## adsorbate-free Ir(111), N atom (bonded to O, and to 3 Ir of the surface) of intact adsorbed NO, adsorbed at an areal density of 0.98/nm²
RPBE ΔSCF on r2SCAN+rVV10 geometries results
remark: not checked against measurements
work-function-corrected N 1s binding energy shift vs. N with 3 bonded H neighbours in NH3 vapour (Φ of the adsorbate-free surface added): 0.37 eV